Simulation summary

optB88-vdW predicts that Pd$_{3}$NiSn$_{6}$ (space group #14) has a density of states within about 0.4 eV of the Fermi energy of 0.431 states/eV per atom. HSEsol gives Co on the Fe site (8-fold site) in Fe$_{5}$Ge$_{3}$ (space group #193) (1 in every 20 substituted) a density of states within about 0.4 eV of the Fermi energy of 0.338 states/eV per atom, a spin polarization near the Fermi level of -31.90 % and a maximum local spin moment of 3.094 Bohr magnetons. HSE06 hybrid DFT predicts that a neutral Mn-on-Au antisite in Mn$_{2}$AuS$_{4}$ (space group #227) (periodic cell with 28 atoms) has a density of states within about 0.4 eV of the Fermi energy of 0.287 states/eV per atom, a spin polarization near the Fermi level of 98.68 %, a total spin magnetic moment of the cell of 34 Bohr magnetons and a maximum local spin moment of 4.238 Bohr magnetons. r²SCAN+rVV10 gives Mn substituting for Fe in FeAl6 (space group Cmcm) (1 in 4) a density of states within about 0.4 eV of the Fermi energy of 0.293 states/eV per atom. rev-vdW-DF2 predicts that Mg substituting for W in W2C (space group P-31m) (1 in 18) has a density of states within about 0.4 eV of the Fermi energy of 0.485 states/eV per atom. EV93 gives MgSc4Ir2Cu (space group R-3m) a density of states within about 0.4 eV of the Fermi energy of 0.662 states/eV per atom. DFT (PBEsol) gives a neutral Ce vacancy (V_Ce) in CeCo₂P₂ (space group I4/mmm) (supercell size: 25 atoms) a density of states within about 0.4 eV of the Fermi energy of 1.327 states/eV per atom, a spin polarization near the Fermi level of 6.99 %, a total spin magnetic moment of the cell of 7.041 Bohr magnetons and a maximum local spin moment of 0.651 Bohr magnetons. HSE06 hybrid DFT predicts that Al substituting for In (site 2 of 5) in Ag9In5 (space group P3m1) (6.67% Al) has a density of states within about 0.4 eV of the Fermi energy of 0.290 states/eV per atom. HSE06 hybrid DFT gives CoAl$_{4}$ (space group #139) a density of states within about 0.4 eV of the Fermi energy of 0.292 states/eV per atom. HISS gives Mn on the Pd site in Pd$_{2}$In$_{3}$ (space group #164) (1 in every 12 substituted) (remark: doubtful) a density of states within about 0.4 eV of the Fermi energy of 0.241 states/eV per atom and a spin polarization near the Fermi level of 1.47 %. MS-B86bl predicts that SrRh6SbAs3 (space group P-6m2) has a density of states within about 0.4 eV of the Fermi energy of 0.490 states/eV per atom. r2SCAN meta-GGA predicts that a neutral vacant O site (next to 2 Al, 1 V and 1 Zn) in ZnVAlO$_{4}$ (space group #74) (periodic cell with 28 atoms) has a density of states within about 0.4 eV of the Fermi energy of 0.124 states/eV per atom, a spin polarization near the Fermi level of 99.79 %, a total spin magnetic moment of the cell of 8 Bohr magnetons and a maximum local spin moment of 1.663 Bohr magnetons.